Simulation summary

BiAsSe₃ (space group R3m), 1 GPa by MACE-MPA-0+D3(BJ) (machine-learned potential) => atomic volume 24.7 Å³ per atom
Cu3Sc3SiSe8 (space group P-4), -2.4% biaxial strain in the (001) plane by DFT-HSE06 => strain perpendicular to the (001) plane 3.430 %
Ti₂W₂GeSi (space group P4mm) by HISS => atomic volume 15.6 Å³ per atom
W₂AlSb₃ (space group P-4m2) by HISS => calculated E_g 0.00 eV
Ti₆AgAu (space group Pm-3) by PBEsol+DMFT => largest long-lived d-shell local moment in the paramagnetic state 0.229 μB, largest instantaneous d-shell magnetic moment 1.677 μB, mass enhancement m*/m 1.253
RbVCl₃ (space group P6₃/mmc) by PBE0 (remark: not the ground state) => min. optical phonon freq. at Γ (imag. as negative) 13.35 cm-1
Rh₂Ni₃ (space group Immm), (100) plane strained biaxially by -1% by HSE03 => atomic volume 12.4 Å³ per atom
ScTi3N4 (space group Cmmm) by OFR2 => mean density of states in a window of roughly ±0.2 eV centred on E_F 0.387 states/eV per atom
CaAg₂Ge₂ (space group I4/mmm), uniaxial [110] strain of -1% by DFT-HSE06 (remark: without LO-TO splitting) => maximum zone-center phonon frequency (no LO-TO splitting) 265 cm-1
Cu₂MnGeSe₃Te (space group Cm) by DFT-r2SCAN => total magnetic moment per atom 0.62 μ_B/atom
ScBiSbInO₆ (space group R3) by DFT-r2SCAN => calculated E_g 3.54 eV
TeO₂ (space group C2), (100) plane strained biaxially by -3% by DFT-r2SCAN => strain energy 5.407 meV per atom, mean in-plane stress σ_∥ (positive = tensile) -1.797 GPa
TaIrCo4 (space group F-43m) by DFT-PBEsol (remark: without LO-TO splitting) => maximum zone-center phonon frequency (no LO-TO splitting) 396 cm-1
Zn₄S₃Se (space group I4/mmm) by DFT (LDA) (remark: doubtful: it includes the strain energy of another functional's geometry) => formation energy -0.54 eV per atom
MgLa2TiO6 (space group C2/m) by DFT-HSE06 => formation energy -3.40 eV per atom
ZrGa₂ (space group P6/mmm), sheared by +4.5% between the [0001] and [11-20] axes by DFT (LDA) => mean density of states in a window of roughly ±0.2 eV centred on E_F 0.184 states/eV per atom, strain energy 10.22 meV per atom, shearing stress 4.319 GPa